First-principles data

- fluorinated bixbyite In2O3(111), with 3.4 F per nm², reaction In* + 3 F* + 3 CH3COOH(g) → In vacancy + In(CH3COO)3(g) + 3 HF(g) at a top In atom (originally bonded to 3 O and 3 F), 1.78 nm² cell: RPBE//r2SCAN+rVV10 (remark: r2SCAN+rVV10 missed its lab check on which materials etch) overall reaction energy per atom removed 2.99 eV
- sixfold-coordinated site on ScF3(100), reaction Sc* + 3 F* + H(Me2amd)(g) → Sc vacancy + ScF2(Me2amd)(g) + HF(g) (Me2amd = N,N'-dimethylacetamidinate) at a top Sc atom (originally bonded to 6 F), 1.62 nm² supercell: rev-vdW-DF2//r2SCAN+rVV10 (remark: r2SCAN+rVV10 missed its lab check on which materials etch; includes a rearrangement of the surface; the vacancy's form may be peculiar to r2SCAN+rVV10) overall reaction energy per atom removed 4.28 eV
- bulk GaF3 crystal (R-3c), etch reaction GaF3(s) + 3 HBr(g) → GaBr3(g) + 3 HF(g): ωB97M-V//r2SCAN+rVV10 (remark: only r2SCAN+rVV10 has a lab check's verdict) overall reaction energy per atom removed 1.16 eV
- bulk Y2O3 (Ia-3), etch reaction 1/2 Y2O3(s) + 3 HCl(g) + 2 CH3CN(g) → YCl3(CH3CN)2(g) + 1.5 H2O(g): ωB97M-V//r2SCAN+rVV10 (remark: only r2SCAN+rVV10 has a lab check's verdict) overall reaction energy per atom removed -0.95 eV
- SnF4 (001) surface, reaction Sn* + 4 F* + 3 HNMe2(g) → Sn vacancy + SnF(NMe2)3(g) + 3 HF(g) at a top Sn atom (originally bonded to 6 F), 1.65 nm² supercell: r2SCAN+rVV10 (remark: this method missed its lab check on which materials etch) overall reaction energy per atom removed 6.14 eV
- β-ZrF4(100) plus one ZrF4 formula unit, reaction Zr* + 4 F* + 3 HI(g) → ZrFI3(g) + 3 HF(g) at the added Zr atom (originally bonded to 6 F), 1.54 nm² supercell: RPBE//r2SCAN+rVV10 (remark: r2SCAN+rVV10 missed its lab check on which materials etch) overall reaction energy per atom removed 0.86 eV
- a-ZrF4, reaction Zr* + 4 F* + HI(g) → Zr vacancy + ZrF3I(g) + HF(g) at a top Zr atom (originally bonded to 6 F), 1.39 nm² supercell: HSE06-D3(BJ)//r2SCAN+rVV10 (remark: r2SCAN+rVV10 missed its lab check on which materials etch; one site of one small amorphous model) overall reaction energy per atom removed 2.97 eV
- bulk CrF3 crystal (R-3c), etch reaction CrF3(s) + HCl(g) → CrF2Cl(g) + HF(g): HSE06-D3(BJ)//r2SCAN+rVV10 (remark: only r2SCAN+rVV10 has a lab check's verdict) overall reaction energy per atom removed 3.14 eV